## YAuIn (P-62m), on the lattice of YPdIn
AM05 results
remark: doubtful
density of states within about 0.2 eV of the Fermi level: 0.327 states/eV per atom

## F6RbTa (Fm-3m), +2% [111] uniaxial strain
vdW-DF-C09 results
volume: 24.3 Å³/atom

## BrH3S (R3m), +3% [1-100] uniaxial strain
BEEF-vdW results
remark: doubtful: it relaxed to a cell whose proportions differ from the given one's by over 8%
volume: 17.9 Å³/atom

## Ru5Al (P-62m), on the lattice of Cu5Al
GGA-PBEsol results
density of states within about 0.2 eV of the Fermi level: 1.061 states/eV per atom
Drude plasma energy (mean over directions): 5.019 eV
Drude plasma energy (in the basal plane): 5.122 eV
Drude plasma energy (along c): 4.806 eV
resistivity times mean free path, ρλ (mean over directions): 7.499 10⁻¹⁶ Ω m²
resistivity times mean free path, ρλ (in the basal plane): 7.434 10⁻¹⁶ Ω m²

## RuCoNiAl3 (P4mm), -2% biaxial strain in the (001) plane
GGA-PBEsol results
remark: doubtful
Drude plasma energy (along c): 3.513 eV

## HfO4Si (Pnc2), constrained to the SiGeO4 lattice
HSE results
theoretical band gap: 6.61 eV
experimental value: unstrained HfO4Si (amorphous): band gap 6.0 eV

## MgO6Si2Zn (I222)
SevenNet-0 (machine-learned potential) results
shear modulus (Hill average): 31.75 GPa
Young's modulus (Hill average): 87.58 GPa
highest zone-centre vibration of the computed cell: 1074 cm⁻¹
energy of mixing from ZnSiO3 and MgSiO3 in the Ibam structure: -1.570 meV/atom
Poisson's ratio (Hill average): 0.379
longitudinal speed of sound in a polycrystal: 7.652 km/s

## Al3As3GaSb (Cm)
r²SCAN results
formation energy: -0.49 eV/atom

## Ta3W2 (C2/m)
SevenNet-0 (machine-learned potential) results
shear modulus (Hill average): 39.24 GPa
Young's modulus (Hill average): 111.6 GPa
Poisson's ratio (Hill average): 0.422
longitudinal speed of sound in a polycrystal: 4.089 km/s
transverse speed of sound in a polycrystal: 1.502 km/s
elastic Debye temperature: 196.0 K
experimental value: Ta0.60W0.40 (alloy, A2 (bcc), Im-3m): Debye temperature 291 K (calorimetric, low-temperature limit); Ta0.6W0.4 (alloy, Im-3m): Young's modulus 290 GPa (polycrystal, powder metallurgy, read from smoothed curve)

## SrAg2GaSn (I4mm)
r²SCAN results
formation energy: -0.36 eV/atom

## AlCuIrNi (F-43m)
r²SCAN results
electron-phonon coupling constant λ: 0.140
electrons' mean free path at 300 K: 18.82 nm

## KLiSe2Zn (I-4m2)
SOGGA results
static dielectric constant: 11.0